DFT results

[PBEsol] Y3BiO4SeS (space group Amm2) (remark: doubtful: the cell and its end members may not have kept one structure): E_mix (ref. Y3BiO4Se2 and Y3BiO4S2, both Amm2) = 2.814 meV atom⁻¹